Calculated properties

[r²SCAN+rVV10] monoclinic Li2CaI4 (C2/m), (100) surface: surface formation energy = 0.15 J/m2
[HSE06] tetragonal Zn3P2S8 (P-4n2): magnetic moment per atom = 0.00 Bohr magnetons per atom